First-principles data

We ran r²SCAN+rVV10 on one HF molecule in amorphous SiO2 of ordinary density, built by bond switching (at one cell's bottleneck, in a ring of 8 Si and 8 O atoms, centred 2.02 Å from the nearest atom of the undisturbed glass, closest contact H to O 1.50 Å, at the transition state) (remark: the glass is a bond-switching model) and found that its net AIM charge on the molecule is -0.05 e, its intramolecular bond distance is 0.955 Å, its largest shift in position of a host atom is 0.48 Å and its strain energy E_strain of the host glass is 0.39 eV.